DFT results

According to GGA-PBE, K2Mn2FeS4 (space group Ccce) has a largest atomic moment of 3.21 μB and a magnetisation of 0.00 T.
At the r²SCAN+rVV10 level, Tl6SCl4 (space group P4/mnc) shows a theoretical least direct gap of 1.77 eV.
According to r²SCAN, tetragonal Rb3GdF6 (space group I4/m) has a volume of 21.3 Å³/atom.
At the GGA-PBE level, K2CuP (space group Cmcm) shows a volume of 26.9 Å³/atom.
At the GGA-PBE level, Li8Al (space group R-3) shows a density of 0.83 g/cm³, an energy above competing phases of 10 meV/atom, a cohesive energy of 1.86 eV/atom and a states at Fermi level of 0.43 per eV per atom.
According to r²SCAN, tetragonal NaGdPd2F8 (space group I422) has a formation energy of -2.66 eV/atom.
According to r²SCAN+D3, Y2Al2C3 (space group R-3m) has a magnetic moment of 0.00 μB/atom.
At the r²SCAN level, ReSiO4 (space group I41md) shows a magnetic moment of 0.00 μB/atom.
At the r²SCAN level, tetragonal AcPtSi (space group I4_1md) shows a theoretical band gap of 0.00 eV.
According to HSE, cubic LiAg3TiTe4 (space group P-43m) has a theoretical least direct gap of 1.95 eV.
At the r²SCAN level, monoclinic Cr2Pu2S5 (space group P2_1/m) shows a density of 6.40 g/cm³, an energy above competing phases of 140 meV/atom, a cohesive energy of 4.61 eV/atom and a states at Fermi level of 0.42 per eV per atom.
According to r²SCAN, LiMn2As2 (space group I4/mmm) has a density of 4.73 g/cm³, a cohesive energy of 3.24 eV/atom and a states at Fermi level of 0.16 per eV per atom.
According to G0W0@r²SCAN (with r²SCAN's spin-orbit coupling added), scheelite-type BaWO4 (space group I41/a) has a theoretical least direct gap by G0W0 with spin-orbit coupling of 7.32 eV and a theoretical excess of the least direct gap over the band gap by G0W0 with spin-orbit coupling of 0.07 eV.
According to r²SCAN, triclinic Ba3Pt3F16 (space group P-1) has a formation energy of -2.67 eV/atom.
At the r²SCAN+rVV10 level, RbSbO3 (space group Cmmm) shows a magnetic moment of 0.00 μB/atom.
Experimentally, NaMnCl3 (ilmenite type, R-3) has a density of 2.62 g/cm³ (293 K, immersion in toluene). According to r²SCAN+U, NaMnCl3 (space group P6322) has a density of 2.80 g/cm³ and an energy above competing phases of 72 meV/atom.